DFT results

compound & symmetry & system & method & remark & result \\
\hline
RbCd4Bi3 & P4/mmm & - & DFT (PBEsol) & doubtful & density of states within about 0.2 eV of the Fermi level 0.205 states/eV per atom \\
CaNiSi2 & P63/mmc & +2% uniaxial strain along [0001], other dimensions held & rev-vdW-DF2 & - & density of states within about 0.2 eV of the Fermi level 0.312 states/eV per atom \\
Ni2O5Sr3 & Cmmm & - & DFT-LDA & - & density of states within about 0.2 eV of the Fermi level 0.755 states/eV per atom; spin polarisation near the Fermi level -34.12 %; largest spin moment on one atom 0.185 μB \\
In3GaAs4 & I4/mmm & at 1 GPa & r2SCAN+D3(BJ) & - & density of states within about 0.2 eV of the Fermi level 0.528 states/eV per atom \\
FeLaSi2 & Cmcm & - & HSE06 hybrid DFT & - & density of states within about 0.2 eV of the Fermi level 0.345 states/eV per atom \\
NiAs-type AlAs & P63/mmc & +2% uniaxial strain along [0001], other dimensions held & HSE06 hybrid DFT & - & density of states within about 0.2 eV of the Fermi level 0.171 states/eV per atom; mean Fermi velocity 6.728 10⁵ m/s; energy relative to the unstrained cell 3.736 meV/atom; uniaxial stress, positive in tension 3.304 GPa \\
TaS2 (tantalum(IV) sulfide) & - & 2D form & r2SCAN meta-GGA & - & density of states within about 0.2 eV of the Fermi level 0.531 states/eV per atom \\
Mg4La2PtZn & Amm2 & - & AM05 & - & density of states within about 0.2 eV of the Fermi level 0.623 states/eV per atom \\
CoPdS3 & R3c & - & r2SCAN meta-GGA & - & density of states within about 0.2 eV of the Fermi level 0.605 states/eV per atom \\
hexagonal nickel(II) selenide & - & - & WC & - & density of states within about 0.2 eV of the Fermi level 0.595 states/eV per atom; mean Fermi velocity 4.291 10⁵ m/s \\
KS2Tm & R-3m & - & LDA+U & doubtful: the run may have ended in a false, metastable or unconverged electronic or spin state & density of states within about 0.2 eV of the Fermi level 1.356 states/eV per atom; spin polarisation near the Fermi level -63.41 %; largest spin moment on one atom 1.578 μB \\
PtNO2F6 & Cmmm & -1.6% uniaxial strain along [010] & rev-vdW-DF2 & - & density of states within about 0.2 eV of the Fermi level 0.706 states/eV per atom; spin polarisation near the Fermi level -71.51 %; largest spin moment on one atom 0.454 μB; energy relative to the unstrained cell 0.558 meV/atom; uniaxial stress, positive in tension -0.578 GPa \\
CuO2Sr & P4/mmm & on the lattice of SrAgO2 & mBEEF & - & density of states within about 0.2 eV of the Fermi level 0.226 states/eV per atom; mean Fermi velocity 5.790 10⁵ m/s \\
alpha-O4Sr2V & I4/mmm & -1.5% biaxial strain in the (100) plane, other dimensions held & OFR2 & - & density of states within about 0.2 eV of the Fermi level 0.305 states/eV per atom; spin polarisation near the Fermi level 84.25 %; largest spin moment on one atom 0.820 μB \\
PuSi3 & Pm-3m & - & HISS & not the ground state; doubtful & density of states within about 0.2 eV of the Fermi level 0.372 states/eV per atom; shear modulus (Hill average) 103.4 GPa; Young's modulus (Hill average) 231.2 GPa; elastic constant C11 191.3 GPa; elastic constant C12 55.56 GPa; elastic constant C44 137.2 GPa \\
CoCrPt2 & P4/mmm & - & DFT (PBEsol) & doubtful & density of states within about 0.2 eV of the Fermi level 0.977 states/eV per atom; mean Fermi velocity 3.037 10⁵ m/s; spin polarisation near the Fermi level 88.24 %; largest spin moment on one atom 2.575 μB \\
Ir3Ni2 & I4/mmm & on the lattice of Ir3Rh2 & r2SCAN meta-GGA & - & density of states within about 0.2 eV of the Fermi level 1.472 states/eV per atom \\
CrO3 (chromium(VI) oxide) & Pm-3m & - & r2SCAN meta-GGA & not the ground state & density of states within about 0.2 eV of the Fermi level 0.333 states/eV per atom; mean Fermi velocity 3.856 10⁵ m/s; largest spin moment on one atom 3.134 μB \\
ZrAu2Al & P63/mmc & - & r2SCAN meta-GGA & - & density of states within about 0.2 eV of the Fermi level 0.497 states/eV per atom \\
NbS4Ta & P2/m & - & HSE06+D3(BJ) & - & density of states within about 0.2 eV of the Fermi level 0.331 states/eV per atom \\
CoNiS3 & R-3 & - & DFT (PBEsol) & - & density of states within about 0.2 eV of the Fermi level 0.738 states/eV per atom \\
Au4Mg3Zr2 & C2/m & on the lattice of Zr2Au4Zn3 & DFT (PBEsol) & - & density of states within about 0.2 eV of the Fermi level 0.532 states/eV per atom \\
P2SiZr6 & P-62m & - & vdW-DF2 & - & density of states within about 0.2 eV of the Fermi level 0.324 states/eV per atom \\
PtS4Ta & P2/m & at 2 GPa & vdW-DF-cx & - & density of states within about 0.2 eV of the Fermi level 0.542 states/eV per atom \\